Simulation summary

1. 5L-MoS₂ in the AbA-BcB-AbA-BcB-AbA configuration, stacking sequence read from the bottom up, capital letters denote anions: optB86b-vdW (remark: not checked against measurements) computed band gap 1.0 eV
2. H-covered AlN(101̄0) at a coverage of 19.4 H atoms/nm², starting from the clean surface, surface unit cell of 0.93 nm²: r2SCAN+rVV10 (remark: a rebuilt layer, which a real surface needn't reach) mean Bader charge before the modification (lifted surface Al bonded to 3 H of the added atoms) 2.43 e, mean Bader charge after the modification (lifted surface Al bonded to 3 H of the added atoms) 2.37 e, mean length of the intact back bonds to N before the modification (lifted surface Al bonded to 3 H of the added atoms) 1.760 Å, mean length of the intact back bonds to N after the modification (lifted surface Al bonded to 3 H of the added atoms) 1.874 Å
3. monoclinic ZrO2 (space group P21/c), As on O's site, charge +2, spin 1/2, on the O site with 3 Zr at a mean 2.09 Å, about C1 symmetry, nucleus: As with 1 O at 1.90 Å and 3 Zr at 2.58 to 2.86 Å, part of the defect and with the most spin: PBEsol on HSE06 geometries (remark: this charge is never the stable one) quadrupole coupling eQVzz/h of ⁷⁵As -326 MHz, net spin on the atom (in its Voronoi cell) 0.461 electrons
4. bare W(110), tricarbonyl(trimethylenemethane)ruthenium adsorbed, 1.13 nm² cell, gas at 10 Pa: transition-state theory on optB88-vdW//r2SCAN+rVV10 (remark: not checked against measurements; the adsorbed molecule has a nearly broken bond) log10 of the equilibrium fractional coverage by the intact molecule, ignoring reactions (250 °C) 0.0
5. gaseous RhBr(CO)2, name: bromodicarbonylrhodium: binary-encounter-Bethe (BEB) theory on Hartree-Fock orbitals with an ωB97M-V threshold (remark: not checked against measurements; Hartree-Fock's electronic state may differ from DFT's) total electron-impact ionization cross section at 70 eV 13.5 Å², total electron-impact ionization cross section at 100 eV 13.5 Å², total electron-impact ionization cross section at 200 eV 11.1 Å², total electron-impact ionization cross section at 500 eV 6.78 Å², total electron-impact ionization cross section at 1000 eV 4.18 Å²
6. SiMe3Cl adsorbed on bare Ta(110), coverage 0.81 per nm², reacted: split into SiC3H9 (on Ta) and Cl (on Ta), 1 Si-Cl bond opened: rev-vdW-DF2 (remark: the same calculation in r2SCAN+rVV10 missed its lab check; other products may be lower) reactive adsorption energy from the gas (negative if exothermic) -2.51 eV
7. reaction [Ga(H₂O)₆]³⁺ + C₂H₃N₃ ⇌ [Ga(C₂H₃N₃)(H₂O)₅]³⁺ + H₂O in aqueous solution, ligand, in any protonation state: 1,2,3-triazole: r2SCAN-D4/SMD//B3LYP-D4 with no outer waters (remark: the same calculation in ωB97M-V/SMD missed its lab check; the method's mean absolute error on like measurements is 8.8 log units) log10 of the binding constant at 25 °C 1.4
8. pristine Ru(0001), Si atom (in BrSi; bonded to Br, and to 3 Ru of the surface) of reacted SiBr4 (split into BrSi (on Ru) and 3 × Br (on Ru)), adsorbed at an areal density of 0.99/nm²: PBEsol ΔSCF on r2SCAN+rVV10 geometries (remark: its lab check passed, but had no case like this; other products may be lower) core-level Si 2p3/2 binding energy (from the Fermi level, calibrated to one measured line) 99.43 eV
9. single Ca impurity in carbon-doped silicon oxide (SiCOH) with 25% CH₂ bridging, defect charge +1, EF at mid-gap, mean over cells (lowest-energy site in each): DD-PBE0 on r2SCAN geometries (remark: not checked against measurements; the glass is a bond-switching model) solution energy (against a free Ca atom) -1.84 eV
10. amorphous Ga-Zn oxide (Ga:Zn = 5:1), O atom (neighbours Ga at 1.83 Å (which has 3 O), Zn at 1.91 Å (5 O), Zn at 1.97 Å (4 O); 3.34 Å from the defect) at an O vacancy (charge +1; the missing O was bonded to 3 Ga; nearest metals Ga at 1.8 Å, Ga at 1.9 Å, Ga at 2.5 Å, Zn at 3.1 Å and Ga at 3.4 Å): r2SCAN meta-GGA (remark: a learned potential made the glass; this form is never the stable one in HSE06) net s spin on the atom (in its PAW sphere) 0.005 electrons, net p spin on the atom (in its PAW sphere) 0.057 electrons
11. V2N (space group P-31m), Co migration by the vacancy mechanism, on V's site, paired with a vacancy of V: PBEsol on r2SCAN geometries (remark: not checked against measurements) solute-vacancy binding energy (positive if they attract) 0.50 eV
12. 4H-silicon carbide (space group P6₃mc, #186), titanium–vacancy defect pair (Ti_Si–V_Si), 4H polytype, charge -3, spin 1/2, on the hexagonal site of Si and the quasi-cubic site of Si, about C1 symmetry, nucleus: Si with 4 C at 1.83 to 1.91 Å, 1.83 Å from the atom with the most spin, the lower in isotropic coupling's size of 2 such: r2SCAN on HSE06 geometries net spin on the atom (in its Voronoi cell) 0.007 electrons
13. RuAl (space group Pm-3m), randomly placed S atoms on Al sites, 2.8 per 100 lattice sites, or 6% of the Al sites: LDA on PBEsol geometries density of states at the Fermi level 0.73 states/(eV atom)
14. diamond (carbon), substitutional lanthanum atom, q = +1, n_def = 1 × 10²⁰ cm⁻³, no scattering by free carriers: HSE06 (partly with r2SCAN force constants) + T-matrix and Boltzmann transport (remark: the same calculation in r2SCAN missed its lab check on dopants that give free carriers; from a small supercell, whose images affect the defect strongly) mean phonon-defect scattering rate (4 THz) 19 ns⁻¹, mean phonon-defect scattering rate (6 THz) 470 ns⁻¹, mean phonon-defect scattering rate (8 THz) 360 ns⁻¹, mean phonon-defect scattering rate (12 THz) 76 ns⁻¹, mean phonon-defect scattering rate (16 THz) 140 ns⁻¹, mean phonon-defect scattering rate (24 THz) 170 ns⁻¹
15. gas-phase OsO₂F₂ fragmenting into OsOF₂ and atomic oxygen: PBE0-D3(BJ)//ωB97X-D3(BJ) (remark: not checked against measurements) bond dissociation energy at 0 K 4.64 eV
16. monoclinic hafnia (space group P2₁/c, #14), carbon–tantalum defect pair (C_O–Ta_Hf), charge +3, at a 3-fold site of O, C1 symmetry, local vibrational mode: the only one, mainly a stretch of Ta-C: r2SCAN meta-GGA (remark: the structure may be metastable in r2SCAN) share of the mode's kinetic energy (on the defect's C) 0.87, share of the mode's kinetic energy (on an O 1.51 Å from the defect's C) 0.04, share of the mode's kinetic energy (on an O 1.52 Å from the defect's C) 0.03
17. gaseous Ge2⁺, quartet, cation of: digermanium: ωB97M-V//ωB97X-D3(BJ) (remark: the doublet is spin-contaminated, so the true gap may differ much) electronic energy of the doublet relative to the quartet 0.22 eV
18. zinc-blende Ge₀.₅Si₀.₅, vanadium dopant on a germanium site, modeled as ordered, net defect charge -1 e, 2S = 2, defects at 1 × 10²⁶ m⁻³, scattering by free carriers omitted: r2SCAN + T-matrix and Boltzmann transport (remark: this method missed its lab check on dopants that give free carriers; leaves out scattering by the defect's spin or reorientation; the real, disordered material conducts heat much less well) lattice thermal conductivity at 200 K 74.4 W/(m K), lattice thermal conductivity at 400 K 44.5 W/(m K), lattice thermal conductivity at 600 K 33.5 W/(m K)
19. non-crystalline SiCN hydrogenated to 39 at.% H (cell formula Si₃₆N₂₂C₂₈H₅₄), reaction Si-H + HF → Si-F + H2 of one molecule with one Si-H bond, at a representative 1.5 Å Si–H bond, with the attacked Si coordinated by 1 H, 1 N and 2 C, and the leaving H by 1 Si: rev-vdW-DF2 on r2SCAN+rVV10 geometries (remark: not checked against measurements; the glass is a bond-switching model) energy of the molecule beside the bond before it reacts (relative to the free gas and the empty glass) -0.32 eV
20. amorphous InGaZnO₄ with a low mass density of 5.24 g cm⁻³, Zn atom (bonded to 4 O; 2.98 Å from the defect) at an O vacancy (charge 0; the missing O was bonded to 1 In, 1 Ga and 1 Zn; nearest metals Ga at 1.4 Å, Zn at 1.8 Å, In at 2.2 Å, Zn at 3.0 Å and In at 3.5 Å): LAK on r2SCAN geometries (remark: such values missed their lab check; a learned potential made the glass) quadrupole coupling C_Q of ⁶⁷Zn 25.7 MHz
21. reaction cyclo[C(CF3)CHC(CF3)OSiHO]* → SiHOC(CF3)(CHC(CF3)(O))* on Rh(111): rev-vdW-DF2 (remark: this method missed its lab check) activation barrier from the adsorbed reactant 0.49 eV
22. Ir (iridium) (space group Fm3̄m, #225), isolated 0.77 nm thick (100) slab, 4 atomic layers thick, top surface covered by an ordered fluorine overlayer at 6.7 atoms nm⁻², T = 300 K, current ∥ [001]: PBEsol + non-self-consistent spin-orbit coupling on rescaled r2SCAN geometries (remark: not checked against measurements) ballistic conductance per width 13.5 G₀/nm, ballistic conductance per cross-sectional area 1.37 ×10¹⁵ S/m², ratio to the bulk's ballistic conductance per area 0.701, ratio to the bulk's conductivity (at the same constant relaxation time) 0.365, ratio to the clean film's ballistic conductance (along the same crystal direction) 0.742
23. gas-phase dissociative ionization e⁻ + SnMe3(OSiH3) → SnMe2(OSiH3) + CH3⁺ + 2 e⁻: B2GP-PLYP-D3(BJ)//ωB97X-D3(BJ) (remark: not checked against measurements) thermochemical threshold energy at 0 K 12.67 eV
24. methylated a-SiO₂ representing SiOCH, with surface densities of 2.8 nm⁻² for Si-CH₃ and 1.4 nm⁻² for OH, reaction O-H* + AlCl3 → O-AlCl2* + HCl, 1.45 nm² slab cell, gas phase at 10 Pa: transition-state theory on rev-vdW-DF2//r2SCAN+rVV10 (remark: this method missed its lab check on sticking probabilities; a lower path may exist; one patch of a glass that a learned potential made; the slab may have a lower form) log10 of the net rate per site in s⁻¹, ignoring competing reactions (150 °C) 4.3, log10 of the net rate per site in s⁻¹, ignoring competing reactions (250 °C) 4.3, log10 of the net rate per site in s⁻¹, ignoring competing reactions (350 °C) 4.1, log10 of the net rate per site in s⁻¹, ignoring competing reactions (450 °C) 3.8